Calculated properties

Calculations on layered hexagonal (held flat) GaN with Sc on 33.3% of the cation sites (clamped to the wurtzite phase's (0001) plane at -2% biaxial strain, one quasi-random Ga32Sc16N48 cell) with HSE06 on r²SCAN+rVV10 geometries (remark: not checked against measurements) yield a valence band maximum relative to that of the wurtzite film, aligned at the anions of 0.71 eV and a conduction band minimum relative to that of the wurtzite film, aligned at the anions of 0.22 eV.